Computed values

| crystal | symmetry | system | theory | remark | result |
|---|---|---|---|---|---|
| CoSnF6 | No. 148 | Mn_Co, 1 in 4 | DFT-r2SCAN | - | calculated widest gap near the Fermi level 1.962 eV; calculated gap between filled and empty levels 1.962 eV |
| K2TeI4 | No. 139 | Br_I, 1 in 16 | DFT-HSE06 | - | calculated widest gap near the Fermi level 2.389 eV; calculated gap between filled and empty levels 2.389 eV |
| Pd2NiAu(110) | No. 123 | 7.9 Å film | HSE12 | doubtful: it includes the strain energy of another functional's geometry | surface energy 1.05 J/m2 |
| CaSnO3 | Cmcm | - | WC | - | mean electron mass 0.30 m_e |
| Ta3W | No. 123 | Mo_W, 1 in 8 | DFT-r2SCAN | - | density of states within about 0.4 eV of the Fermi level 1.048 states/eV per atom |
| FrAgSnCl6 | No. 149 | - | HISS | - | calculated band gap 4.26 eV |
| Ba2Pt6SnGe | No. 12 | neutral H_i, 30-atom cell | DFT-r2SCAN | - | density of states within about 0.4 eV of the Fermi level 0.325 states/eV per atom |
| NiCu6Zn | No. 123 | Li_Cu (site 1 of 2), 1 in 24 | DFT-r2SCAN | - | density of states within about 0.4 eV of the Fermi level 0.344 states/eV per atom |